Computed values

At the PBEsol level, neutral antisite Bi on the Sc sublattice in a sheet of ScGeBiTe4 (cell size N_atoms = 28) (remark: doubtful) shows an ionization potential of 5.6 eV. According to PBEsol, NiAgCu2(100) (I-4m2) (5.5 Å thick) has an electronic DOS in a window of about ±0.2 eV centered on the Fermi energy of 0.739 states/eV per atom. According to PET-OMat-S (machine-learned potential), a free-standing 2D crystal of ordered InTe0.5Se0.25S0.25 (remark: doubtful: the cell and its end members may not have kept one structure) has a mixing enthalpy ΔH_mix with respect to In2TeSe and In2TeS in the same 2D structure of -0.536 meV atom⁻¹. According to PBEsol, SrLaPd4As4 (C2/m) has a cell volume per atom of 19 Å^3/atom.